{"compound": "reaction O2* → 2 O* on Si-terminated MnP-type RhSi(011) (axes b < a < c)", "method": "optB88-vdW//rev-vdW-DF2", "remark": "the same calculation in rev-vdW-DF2 missed its lab check; it probably has a faster way to split; the top lies below the separated reactants or products", "E_a from the adsorbed reactant [eV]": -0.01, "apparent activation energy relative to the gas-phase reactant [eV]": -2.40}
{"compound": "the reaction CH2C(CH2)NH* → CH2C(CH2)N* + H* on Si-terminated CoSi2(111)", "method": "r2SCAN+rVV10//rev-vdW-DF2", "remark": "the same calculation in rev-vdW-DF2 missed its lab check", "E_a from the adsorbed reactant [eV]": 0.99}
{"compound": "*SiI3CH2CHCH2 → *CH2CHCH2 + *SiI3 on the Si-terminated (111) facet of NiSi2", "method": "r2SCAN+rVV10//rev-vdW-DF2", "remark": "the same calculation in rev-vdW-DF2 missed its lab check; only an estimate, as no saddle converged", "E_a from the adsorbed reactant [eV]": 1.38, "apparent activation energy relative to the gas-phase reactant [eV]": -0.06}
{"compound": "the reaction Al(CH2CHCH2)(CH3)2* → Al(CH2CHCH2)(CH3)* + CH3* on Al/Co-terminated CoAl(110)", "method": "rev-vdW-DF2", "remark": "this method missed its lab check; a bond is so stretched that an adsorbate may be little more than its pieces; the path may not begin at the reactant's pose", "E_a from the adsorbed reactant [eV]": 0.36}
{"compound": "decomposition of adsorbed Al(C2H5)Cl2 to adsorbed AlCl2 and adsorbed C2H5 on Al/Rh-terminated RhAl(110)", "method": "rev-vdW-DF2", "remark": "this method missed its lab check", "E_a from the adsorbed reactant [eV]": 0.34, "apparent activation energy relative to the gas-phase reactant [eV]": -1.60}
{"compound": "reaction Ni(tmeda)* → Ni* + tmeda* on Ni/Si-terminated NiSi(111)", "system": "tmeda: tetramethylethylenediamine", "method": "r2SCAN+rVV10//rev-vdW-DF2", "remark": "the same calculation in rev-vdW-DF2 missed its lab check", "E_a from the adsorbed reactant [eV]": 1.09}
{"compound": "*CH3CC → *CH2CC + *H over Ni(111)", "method": "RPBE//rev-vdW-DF2", "E_a from the adsorbed reactant [eV]": 0.96}
{"compound": "the reaction BNB* → BN* + B* on Mo(110)", "method": "r2SCAN+rVV10//rev-vdW-DF2", "remark": "the same calculation in rev-vdW-DF2 missed its lab check", "E_a from the adsorbed reactant [eV]": 1.20}
{"compound": "*BHBr → *BBr + *H over W(110)", "method": "optB88-vdW//rev-vdW-DF2", "remark": "the same calculation in rev-vdW-DF2 missed its lab check", "E_a from the adsorbed reactant [eV]": 0.31}
{"compound": "loss of one Cl atom from adsorbed MoCl4 to the surface, forming MoCl3* and Cl*, on Si-terminated MoSi2(112) in the tetragonal phase", "method": "RPBE//rev-vdW-DF2", "remark": "the barrier may be too low, as DFT didn't follow the whole path; it probably has a faster way to split; the top lies below the separated reactants or products", "E_a from the adsorbed reactant [eV]": -0.06, "apparent activation energy relative to the gas-phase reactant [eV]": -1.21}
{"compound": "*SiH4 → *SiH3 + *H over Cu(111)", "method": "r2SCAN+rVV10//rev-vdW-DF2", "remark": "the same calculation in rev-vdW-DF2 missed its lab check", "E_a from the adsorbed reactant [eV]": 0.01, "apparent activation energy relative to the gas-phase reactant [eV]": -0.63}
{"compound": "Ir(CH2CHCH2)2(CH2CHCH)* → Ir(CH2CHCH2)2* + CH2CHCH* on Ir(111)", "method": "rev-vdW-DF2", "remark": "this method missed its lab check", "E_a from the adsorbed reactant [eV]": 0.45}
{"compound": "the reaction Ru(dmbd)* → Ru* + dmbd* on Ru(0001)", "system": "dmbd: 2,3-dimethylbutadiene", "method": "r2SCAN+rVV10//rev-vdW-DF2", "remark": "the same calculation in rev-vdW-DF2 missed its lab check; DFT didn't follow the whole path", "E_a from the adsorbed reactant [eV]": 0.70}
{"compound": "reaction star-C4* → CCC* + C* on Al/Sc-terminated Al3Sc(111)", "system": "star-C4: three bare carbon atoms around a fourth", "method": "r2SCAN+rVV10//rev-vdW-DF2", "remark": "the same calculation in rev-vdW-DF2 missed its lab check", "E_a from the adsorbed reactant [eV]": 2.02}
{"compound": "SiClN(CH3)2* → SiN(CH3)2* + Cl* on Si/Ti-terminated Ti5Si3(0001)", "method": "r2SCAN+rVV10//rev-vdW-DF2", "remark": "the same calculation in rev-vdW-DF2 missed its lab check; run without spin, with rev-vdW-DF2's change with spin added; the program warned about an electronic state", "E_a from the adsorbed reactant [eV]": 1.37}
{"compound": "reaction Ti(N(CH3)2)2N* → Ti(N(CH3)2)N* + N(CH3)2* on N/Ti-terminated TiN(100)", "method": "rev-vdW-DF2", "remark": "this method missed its lab check", "E_a from the adsorbed reactant [eV]": 1.92}
{"compound": "reaction Al(Cp)* → Al* + (Cp)* on Al-terminated γ-TiAl(110)", "method": "RPBE//rev-vdW-DF2", "remark": "may include the slab's own magnetism", "E_a from the adsorbed reactant [eV]": 1.15, "apparent activation energy relative to the gas-phase reactant [eV]": -0.24}
{"compound": "the reaction SiH3OC(CH3)(CHC(CH3)(O))* → SiH2OC(CH3)(CHC(CH3)(O))* + H* on Co(0001)", "method": "RPBE//rev-vdW-DF2", "remark": "a lower, chelated state may have been missed; the path may rise further; it probably has a faster way to split; only an estimate, as no saddle converged; further bonds break past the saddle; the reactant is unbound in this method, so this means little", "E_a from the adsorbed reactant [eV]": 0.18}
{"compound": "the reaction CHC* → C2* + H* on Al-terminated Al3Ta(110)", "method": "rev-vdW-DF2", "remark": "this method missed its lab check", "E_a from the adsorbed reactant [eV]": 0.96}
{"compound": "elementary step SiHF2* → SiHF* + F* on the Si-terminated (011) surface of IrSi (axes b < a < c)", "method": "r2SCAN+rVV10//rev-vdW-DF2", "remark": "the same calculation in rev-vdW-DF2 missed its lab check; the saddle has no imaginary mode on a rigid slab; the barrier may be far too high, as the path may not begin at the reactant's lowest pose", "E_a from the adsorbed reactant [eV]": 0.39}
{"compound": "reaction Mo(N(CH3)2)2(NH3)* → Mo(N(CH3)2)(NH3)* + N(CH3)2* on Mo/N-terminated β-Mo2N(001)", "method": "rev-vdW-DF2", "remark": "this method missed its lab check", "E_a from the adsorbed reactant [eV]": 1.10}
{"compound": "elementary step Al(N(CH3)2)Cl2* ⟶ AlCl2* + N(CH3)2* on Al/Ir-terminated IrAl(110)", "method": "rev-vdW-DF2", "remark": "this method missed its lab check", "E_a from the adsorbed reactant [eV]": 0.89, "apparent activation energy relative to the gas-phase reactant [eV]": -1.67}
{"compound": "SiIOC(CH3)(CHC(CH3)(O))(a) fragmentation to acac(a) + SiI(a) on (110)-oriented CsCl-type RuSi with Ru and Si in the terminating layer", "system": "acac: acetylacetonate", "method": "optB88-vdW//rev-vdW-DF2", "remark": "the same calculation in rev-vdW-DF2 missed its lab check", "E_a from the adsorbed reactant [eV]": 0.55}
{"compound": "CNH2* → CNH* + H* on the Si-terminated TaSi2(10-12) surface", "method": "RPBE//rev-vdW-DF2", "remark": "the surface itself rearranges", "E_a from the adsorbed reactant [eV]": 1.02}
{"compound": "SiH4* → SiH3* + H* on the Si-terminated Mo5Si3(110) surface", "method": "r2SCAN+rVV10//rev-vdW-DF2", "remark": "the same calculation in rev-vdW-DF2 missed its lab check; it probably has a faster way to split; only an estimate, as no saddle converged", "E_a from the adsorbed reactant [eV]": 0.23, "apparent activation energy relative to the gas-phase reactant [eV]": -1.03}
{"compound": "CF3C(O)CO* → CF3CO* + CO* on Rh(211)", "method": "optB88-vdW//rev-vdW-DF2", "remark": "the same calculation in rev-vdW-DF2 missed its lab check", "E_a from the adsorbed reactant [eV]": 0.47}
{"compound": "dissociation of adsorbed AlH(CH3)I into Al(CH3)I* and H* on Al-terminated θ-CuAl2(001)", "method": "r2SCAN+rVV10//rev-vdW-DF2", "remark": "the same calculation in rev-vdW-DF2 missed its lab check", "E_a from the adsorbed reactant [eV]": 0.56, "apparent activation energy relative to the gas-phase reactant [eV]": -1.51}
{"compound": "reaction B2* → 2 B* on Si-terminated C54-TiSi2(111)", "method": "r2SCAN+rVV10//rev-vdW-DF2", "remark": "the same calculation in rev-vdW-DF2 missed its lab check; the saddle has no imaginary mode on a rigid slab; the surface itself rearranges; the barrier may be too low, as DFT didn't follow the whole path", "E_a from the adsorbed reactant [eV]": 1.67}
{"compound": "SiF4* → SiF3* + F* on the Si-terminated NbSi2(10-12) surface", "method": "RPBE//rev-vdW-DF2", "E_a from the adsorbed reactant [eV]": 0.88, "apparent activation energy relative to the gas-phase reactant [eV]": 0.96}
{"compound": "breakdown of CHC already adsorbed on Al-terminated RuAl(100) into CH* and adsorbed C", "method": "r2SCAN+rVV10//rev-vdW-DF2", "remark": "the same calculation in rev-vdW-DF2 missed its lab check", "E_a from the adsorbed reactant [eV]": 1.82}
{"compound": "the reaction Al(CH3)(Cp)* → Al(Cp)* + CH3* on Al/Ni-terminated NiAl(110)", "method": "rev-vdW-DF2", "remark": "this method missed its lab check", "E_a from the adsorbed reactant [eV]": 0.30}
{"compound": "*SiH3SiHSiH3 → *SiH3SiH + *SiH3 on the Si-terminated (110) facet of Mo3Si", "method": "optB88-vdW//rev-vdW-DF2", "remark": "the same calculation in rev-vdW-DF2 missed its lab check; an adsorbate has partly split", "E_a from the adsorbed reactant [eV]": 0.39}